With rev-vdW-DF2//r²SCAN+rVV10, we obtain for the reaction Hf(C2H5)2* + F* + C2H6(g) → Hf(C2H5)3* + HF(g) at a top Hf atom (originally bonded to 6 F) on HfF₄(100) (1.52 nm² cell) (remark: not checked against measurements) a reaction energy of the ligand's uptake of 3.01 eV.